crystal & symmetry & method & density of states within about 0.2 eV of the Fermi energy [states/eV per atom] \\
\hline
intermetallic Sc4RhCo2Mg & R-3m, No. 166 & DFT (PBEsol) & 0.469 \\